Q: What does ωB97M-V/SMD//B3LYP-D4 with 12 explicit outer waters and a learned potential's vibrations give for the aqueous conversion of [NbO(C6H5O2)(OH)2(H2O)] (octahedral, singlet, ligand bound by 1 phenolic O and 1 phenolic OH, protonated at coordinated phenolic O) to [Nb(C6H4O2)(OH)3(H2O)] (octahedral, singlet, ligand bound by 2 phenolic O) (balanced by liquid water; ligand, in any protonation state: catecholate) (remark: not checked against measurements; unsure by about 10 kJ/mol)?
A: The standard Gibbs energy change at 25 °C is 6.0 kJ mol⁻¹.

Q: What does rev-vdW-DF2 give for SiHN(C(CH3)(NCH3))(CH3) adsorbed on Si-terminated IrSi(011) (axes b < a < c) (remark: this method missed its lab check)?
A: The formation energy referenced to gas-phase CH4, NH3, SiH4 and H2 is 1.07 eV.

Q: What does HSE06-D3(BJ)//r²SCAN+rVV10 give for the reaction O-Mg(C5H5)* + NH3 → O-Mg(NH2)* + CpH (co-reactant's ligand exchange; following O-H* + MgCp2 → O-Mg(C5H5)* + CpH; the grafted Mg is bonded to one O and one OH of the surface) on alpha-cristobalite SiO2 (101) surface, single silanol coverage 4.9 /nm² (slab model with a 1.63 nm² lateral cell) (remark: r2SCAN+rVV10 missed its lab check on barriers; other bonds change too)?
A: The energy barrier of the reverse surface reaction, from adsorbed products is 1.48 eV.

Q: What does r²SCAN+rVV10 give for the reaction Se-Se + HF → Se-F + H-Se of one molecule with one Se-Se bond in GeSe2 glass (at one 2.36 Å bond picked as typical, with the attacked Se bonded to 1 Se and 1 Ge, and the leaving Se to 1 Ge and 1 Se at an angle of 98° to the bond, before the molecule comes) (remark: a learned potential made the glass)?
A: The net Bader charge of the selenium atom under attack is -0.23 e and the Bader charge on the leaving Se atom is -0.23 e.

Task: estimate the scalar-relativistic r²SCAN result for the isolated neutral Si–Mn diatomic system (lowest electronic state found, relative to the separated-atom limit) (remark: not checked against measurements).
Answer: interatomic potential energy U(r) at r = 0.15 Å 11838.7 eV, interatomic potential energy U(r) at r = 0.2 Å 6775.5 eV, interatomic potential energy U(r) at r = 0.25 Å 4328.0 eV, interatomic potential energy U(r) at r = 0.3 Å 2870.5 eV, interatomic potential energy U(r) at r = 0.35 Å 1939.0 eV and interatomic potential energy U(r) at r = 0.4 Å 1354.2 eV

Task: estimate the ωB97M-V//ωB97X-D3(BJ) result for the gas-phase dissociative electron attachment e⁻ + Ir(hfac)(CO)2 → Ir(CO)2⁻ + hfac (hfac: hexafluoroacetylacetonato) (remark: not checked against measurements).
Answer: 0 K thermochemical threshold energy 2.91 eV

Q: What does RPBE on rescaled r²SCAN geometries give for a free-standing 3.05 nm thick (110) film of Nb (Im-3m) (13 atomic layers) (remark: this method missed its lab check on elements' work functions)?
A: The Φ is 4.36 eV.

Q: What does r²SCAN + T-matrix and Boltzmann transport give for a boron-for-silicon substitution (B_Si) in beta-SiC (charge state -1, free-carrier scattering neglected) (remark: this method missed its lab check on dopants that give free carriers; the defect's scattering is probably a little low)?
A: The κ_lat(300 K) at a defect concentration of 1×10¹⁷ cm⁻³ is 505 W m-1 K-1, the lattice thermal conductivity κL (300 K, 1e18 defects/cm³) is 504 W m-1 K-1, the κL at 300 K with 1 × 10¹⁹ defects/cm³ is 492 W m-1 K-1, the lattice thermal conductivity at 300 K for a defect concentration of 1 × 10²⁰ cm⁻³ is 417 W m-1 K-1 and the phononic thermal conductivity at 300 K with 1 × 10²¹ defects per cubic centimetre is 250 W m-1 K-1.

Task: estimate the DFT (PBEsol) result for BaAl2 (Fd-3m) (r2SCAN structure).
Answer: average carrier speed at the Fermi level 6.69 ×10⁵ m/s

Task: estimate the CCSD(T)//ωB97X-D3(BJ) result for the gas-phase dissociative ionization e⁻ + AlH2(OMe) → AlH2 + OCH3⁺ (rearranged) + 2 e⁻ (remark: not checked against measurements).
Answer: 0 K thermochemical threshold energy 12.16 eV

Q: What does ωB97M-V//ωB97X-D3(BJ) give for the gas-phase dissociative electron attachment e⁻ + PH2(OMe) → PH2 + OCH3⁻ (remark: not checked against measurements)?
A: The 0 K thermochemical threshold energy is 1.91 eV.

Task: estimate the HSE06 ΔSCF on r²SCAN+rVV10 geometries result for a Hf atom (bonded to 4 Cl, and to N of the surface) of intact adsorbed HfCl4 on β-Si3N4(0001) with 6.0 NH2 and 6.0 NH per nm² (coverage 0.67 per nm²) (remark: its lab check passed, but had no case like this; its calibration, in a metal, may not carry over; less sure, as electrons probably drifted into a level that the hole pulls down; less sure for a transition metal in a compound).
Answer: BE(Hf 4f7/2) relative to E_vac of the surface prior to adsorption (single-line experimental calibration) 21.69 eV